Simulation summary

Q: What does r2SCAN give for Nb2MoGe2 [P4/mbm]?
A: The logarithmic average phonon frequency ω_log in r2SCAN is 15.5 meV, the clean-limit London penetration depth (r2SCAN) is 64 nm, the clean-limit coherence length (r2SCAN) is 64 nm, the relative width of the superconducting gap distribution on the Fermi surface (r2SCAN functional) is 23 %, the λ⟨ω²⟩ (r2SCAN) is 245 meV² and the thermodynamic critical magnetic field at 0 K is 62 mT.

Q: What does r2SCAN give for ScC [Pnma]?
A: The logarithmic average phonon frequency ω_log in r2SCAN is 36.6 meV, the clean-limit London penetration depth (r2SCAN) is 127 nm, the clean-limit coherence length (r2SCAN) is 231 nm, the relative width of the superconducting gap distribution on the Fermi surface (r2SCAN functional) is 64 % and the λ⟨ω²⟩ (r2SCAN) is 804 meV².

Q: What does r2SCAN give for NdZn2Si2 [I4/mmm]?
A: The logarithmic average phonon frequency ω_log in r2SCAN is 14.6 meV, the clean-limit London penetration depth (r2SCAN) is 43 nm, the clean-limit coherence length (r2SCAN) is 807 nm, the relative width of the superconducting gap distribution on the Fermi surface (r2SCAN functional) is 39 % and the λ⟨ω²⟩ (r2SCAN) is 217 meV².

Task: estimate the r2SCAN result for ScW2C3 [P-6m2].
Answer: logarithmic average phonon frequency ω_log in r2SCAN 34.2 meV, clean-limit London penetration depth (r2SCAN) 62 nm, clean-limit coherence length (r2SCAN) 39 nm, relative width of the superconducting gap distribution on the Fermi surface (r2SCAN functional) 21 % and λ⟨ω²⟩ (r2SCAN) 1560 meV²

Q: What does r2SCAN give for SrGaSn [P3m1]?
A: The logarithmic average phonon frequency ω_log in r2SCAN is 7.1 meV, the clean-limit London penetration depth (r2SCAN) is 76 nm, the clean-limit coherence length (r2SCAN) is 94 nm, the relative width of the superconducting gap distribution on the Fermi surface (r2SCAN functional) is 57 % and the λ⟨ω²⟩ (r2SCAN) is 75 meV².

Q: What does r2SCAN give for CsNb6S8 [P-6]?
A: The logarithmic average phonon frequency ω_log in r2SCAN is 13.9 meV, the clean-limit London penetration depth (r2SCAN) is 110 nm, the clean-limit coherence length (r2SCAN) is 519 nm, the relative width of the superconducting gap distribution on the Fermi surface (r2SCAN functional) is 82 % and the λ⟨ω²⟩ (r2SCAN) is 139 meV².

Q: What does r2SCAN give for TiPt6Sn [I4/mmm]?
A: The logarithmic average phonon frequency ω_log in r2SCAN is 9.7 meV and the twice the first moment of the Eliashberg function α²F(ω) is 30 meV².

Task: estimate the r2SCAN result for Nb2B2C [R-3m].
Answer: logarithmic average phonon frequency ω_log in r2SCAN 29.2 meV, clean-limit London penetration depth (r2SCAN) 43 nm, clean-limit coherence length (r2SCAN) 41 nm, relative width of the superconducting gap distribution on the Fermi surface (r2SCAN functional) 37 %, λ⟨ω²⟩ (r2SCAN) 1358 meV² and thermodynamic critical magnetic field at 0 K 140 mT